Simulation summary

When the ligand transfer O* + CH3COCl → O-CO(CH3)* + Cl*, which hands Cl to a top Si atom (originally bonded to 4 O) on amorphous SiO<sub>2</sub> with 1.4 free OH per nm² (1.45 nm^2 surface supercell) is calculated with r2SCAN+rVV10 (remark: one patch of a glass that a learned potential made; the site is in a strained three-membered ring; the surface is metastable, as it has a lower form), the Cl-Si distance at the transition state (a bond that the reaction forms) is 2.38 Å, the C-O distance at the transition state (a bond that the reaction forms) is 2.05 Å, the C-Cl distance at the transition state (a bond that the reaction breaks) is 2.18 Å and the lower bound on the transition state's imaginary frequency is 198 cm-1.